DFT results

isolated slab with 6 metal-atom layers built from bulk P21/c ZrO2 in the (010) orientation, with 1 NH in place of 1 O per face in a 27 Å² surface unit cell by LDA on r2SCAN+rVV10 geometries (remark: not checked against measurements; sensitive to the arrangement of H) → absolute vacuum-level difference between the two surfaces 0.00 eV
a free-standing (100) film of 6 cation layers cut from polar orthorhombic (Pca21) HfO2, polar axis c, with 2 NH3 taken up on each face per 25 Å² cell by HSE06 on r2SCAN+rVV10 geometries (remark: not checked against measurements; it may have no barrier to the lower form; sensitive to the arrangement of H; only metastable) → absolute vacuum-level difference between the two surfaces 0.00 eV, IE shift vs. bare film (from bulk E_v, avg. of both faces) -3.39 eV
isolated slab with 6 metal-atom layers built from bulk P21/c Hf0.5Zr0.5O2 in the (001) orientation, alternating planes of hafnium and zirconium, uptake of 1 NH3 per 27 Å² cell on each face by HSE06 on r2SCAN+rVV10 geometries (remark: not checked against measurements; sensitive to the arrangement of H) → absolute vacuum-level difference between the two surfaces 0.15 eV, IE shift vs. bare film (from bulk E_v, avg. of both faces) -1.17 eV